First-principles data

We ran r2SCAN meta-GGA on HoFeC (space group P42/mmc) (remark: 4f moments left out) and found that its net spin moment is 0.0 μ_B/atom.